First-principles data

Calculations on Rh2NiSn in Fm-3m with r2SCAN yield a density ρ of 11.00 g/cc and an E_coh of 4.97 eV atom⁻¹.
Calculations on the (110) surface of CdGeAsP in I212121 with r2SCAN+rVV10 yield an EA (semi-local DFT) of 4.44 eV and an E_vac − E_VBM (semilocal DFT) of 5.16 eV.
With r2SCAN, we obtain for the (110) RaPbCl2F2 surface in P4mm a surface formation energy of 0.3 J m⁻².
Calculations on Ca3V10O25 in P1 with r2SCAN+U yield a density ρ of 3.56 g/cc and a formation energy with respect to competing phases of 56 meV/atom.
Calculations on NiPd2Te2 in Ibam with r2SCAN+rVV10 yield a rigidity modulus of 28 GPa and an E of 78 GPa.
With r2SCAN+rVV10, we obtain for Sc2GeTe in R-3m a mean atomic volume of 23 Å^3/atom.
With r2SCAN+rVV10, we obtain for a neutral zinc vacancy in CaZn2As2 in P-3m1 (Zn-rich) a ΔEf of 1.5 eV.
With the study of a defect in DD-RSH-CAM (with r2SCAN+rVV10's lattice and size correction), we obtain for interstitial Co in wurtzite ZnTe in P63mc a donor level below the CBM (DD-RSH-CAM) of 0.41 eV, an acceptor charge transition level (CTL) of the defect above EV in DD-RSH-CAM of 2.42 eV and a DD-RSH-CAM depth of the defect's deepest level from the nearer band edge of 0.71 eV.
With rev-vdW-DF2, we obtain for gudmundite (FeSbS) a ΔEf of -0.4 eV atom⁻¹.
With r2SCAN, we obtain for Sc3GeN2 in P6_3/mmc a contribution of {0001} to the surface area of the equilibrium crystal shape (ECS) of 1.8 %.
With HSE06, we obtain for Mg7FeV8O16 in P-1 (remark: the magnetic order is undecided) a maximum magnetic moment on an individual atom of 3.41 μB, a magnetisation μ0M of 0.15 T and a ferromagnetic stabilization energy relative to the lowest competing magnetic order of -253 meV per magnetic atom.
With r2SCAN+rVV10, we obtain for ZrCuSiAs in P4/nmm a rigidity modulus of 85 GPa and an E of 212 GPa.